Calculated properties

solid Al(C9H21Si2)3 (C9H21Si2 has SMILES C[Si](C)(C)C=C[CH-][Si](C)(C)C) (2 formula units per primitive cell of the P-1 molecular crystal) was studied in rev-vdW-DF2, where its density equals 1.006 g/cm³. Within ωB97X-D3(BJ), the gas-phase reaction CH3C(O)OH + cyclo[CH2SiH2CH2SiH2] → CH3SiH2CH2SiH2OC(CH3)O (second reactant: a molecular model of a carbosilane ring of two Si; surface modeled: a low-k organosilicate) is found to have a reaction entropy at 298 K and 1 bar of -149.1 J/(mol K) and a zero-point contribution to the reaction enthalpy of 6.1 kJ/mol. Within transition-state theory on HSE06-D3(BJ)//r2SCAN+rVV10, the reaction O-H* + Ru(dmbd)(CO)3 → O-Ru(CO)3(dmbd·H)* (Ru(dmbd)(CO)3 = tricarbonyl(2,3-dimethylbutadiene)ruthenium) on w-CoO(0001) with a bridging OH density of 5.7 × 10¹⁴ cm⁻² (Co native oxide model) (surface cell area 1.40 nm², p = 10 Pa) (remark: r2SCAN+rVV10 missed its lab check on sticking probabilities; a lower path may exist; with estimated vibrations) is found to have a log10 of the rate constant of the reaction from the adsorbed state in s⁻¹ (250 °C) of -4.6. A free-standing 1.07 nm thick (111) film of NiAl (space group Pm-3m) (13 atomic layers, both faces Al-terminated, with 7.1 Cl atoms/nm² adsorbed in an ordered layer on the top face, 300 K, current along [10-1]) was studied in r2SCAN (remark: not checked against measurements), where its ballistic conductance per width (Fermi level shifted by -0.2 eV) equals 10.4 G₀/nm, its ballistic conductance per width (Fermi level shifted by -0.1 eV) equals 8.78 G₀/nm, its ballistic conductance per width (Fermi level shifted by +0.1 eV) equals 10.2 G₀/nm and its ballistic conductance per width (Fermi level shifted by +0.2 eV) equals 9.61 G₀/nm. Within PBE0-D3(BJ)//ωB97X-D3(BJ), gaseous AgCl (name: silver monochloride) (remark: not checked against measurements) is found to have an adiabatic ionization energy of 9.89 eV, a vertical electron affinity of 1.46 eV, an adiabatic electron affinity of 1.55 eV and an anion vertical detachment energy of 1.68 eV. A Zn atom (bonded to 6 O; to 5 O without the defect; 4.00 Å from the defect) at an O vacancy (charge +2; the missing O was bonded to 2 In and 2 Zn; nearest metals Zn at 1.9 Å, In at 2.2 Å, In at 2.3 Å, Zn at 2.6 Å and Ga at 3.2 Å) in amorphous In-Ga-Zn-O (In:Ga:Zn = 5:1:6) was studied in r2SCAN (remark: not checked against measurements; a learned potential made the glass; without the cell's charged background, about 0.2 eV higher per unit of positive charge; with the core hole its sign may differ), where its initial-state Zn 1s binding-energy shift (relative to its element's mean in the defect-free film) equals -0.29 eV and its initial-state Zn 1s binding-energy shift (relative to the same atom without the defect) equals -0.10 eV. Within HSE06, Na in an interstitial position (Na_i) in B-niobium(V) oxide (space group #15) is found to have a distance from the Na atom to its nearest neighbour, O (charge +1) of 2.08 Å and a distance from the Na atom to its nearest neighbour, O (charge 0) of 2.08 Å. Al on Si's site next to B on Si's site in diamond cubic Si (space group Fd-3m) (charge -1, spin 1/2, about C3v symmetry, nucleus: Al with 1 B at 2.28 Å and 3 Si at 2.46 Å, part of the defect, 2.28 Å from the atom with the most spin) was studied in r2SCAN on HSE06 geometries (remark: probably depends on the cell's size), where its quadrupole coupling eQVzz/h of ²⁷Al equals 2.25 MHz and its net spin on the atom (in its Voronoi cell) equals 0.078 electrons.